Simulation summary

Q: What does HSE06 give for CsZrI$_{2}$F$_{5}$ [P2/m, #10]?
A: The calculated VBM–CBM gap is 2.53 eV.

Task: estimate the DD-r²SCANH with spin-orbit coupling result for Cs$_{2}$Pb$_{2}$O$_{3}$ [I2$_{1}$3, #199].
Answer: calculated VBM–CBM gap 2.57 eV

Q: What does HSE06 give for AgCaTeF [P4/nmm, #129]?
A: The calculated VBM–CBM gap is 2.25 eV.

Task: estimate the HSE06+D3 result for Cd3ZrSe2Cl6 [P2].
Answer: calculated VBM–CBM gap 2.62 eV

Q: What does DD-r²SCANH with spin-orbit coupling give for NASICON-type AgZr$_{2}$(PO$_{4}$)$_{3}$?
A: The calculated VBM–CBM gap is 7.60 eV.

Q: What does GW (G₀W₀@r²SCAN) give for Cs2V4O11 [Pmm2]?
A: The calculated VBM–CBM gap is 4.30 eV.

Task: estimate the r²SCAN+rVV10 result for LaOsPtSi2 [I-4m2].
Answer: calculated VBM–CBM gap 0.00 eV

Task: estimate the r²SCAN+rVV10 result for CsRbSnF$_{4}$ [Pnma, #62].
Answer: calculated VBM–CBM gap 1.70 eV